DFT results

Crystal	Symmetry	System	Functional	Remark	Result
CoSi2 (cobalt disilicide)	-	open step edge parallel to [11-2] between (111) terraces, fluorite structure, unreconstructed, full Si-Co-Si trilayer termination, single-layer step on vicinal (597), terrace width 13.2 Å, most stable edge in PBEsol at midpoint chemical potentials, lowest-coordinated edge atom 5-fold Si, 1 excess Si per period relative to bulk and terraces	RPBE on rescaled PBEsol geometries	the same calculation in r2SCAN+rVV10 missed its lab check	step-edge formation energy per repeat (Δμ at the centre of the window between the elemental limits) 1206 meV; formation energy per unit length of step edge (chemical potentials centered between the pure-element bounds) 182.9 meV/Å; ledge energy per edge period in equilibrium with a pure cobalt reservoir 1524 meV; ledge energy per edge period in equilibrium with a pure silicon reservoir 888 meV
TiN	Fm-3m	open step along [11-2] on the N-ended (111) surface, unreconstructed, one layer high, from the vicinal (243) surface with terraces 8.9 Å wide, lowest-energy edge termination in PBEsol at midway chemical potentials, whose least coordinated atom is N with 3 neighbours, with 1 fewer N atom per period than the crystal and its terraces would have	r2SCAN+rVV10 on rescaled PBEsol geometries	this method missed its lab check; the unreconstructed terrace may be unstable against steps	step-edge formation energy per repeat (Δμ at the centre of the window between the elemental limits) -1110 meV; formation energy per unit length of step edge (chemical potentials centered between the pure-element bounds) -214.1 meV/Å; ledge energy per edge period in equilibrium with a pure titanium reservoir -3156 meV; ledge energy per edge period in equilibrium with a pure nitrogen reservoir 935 meV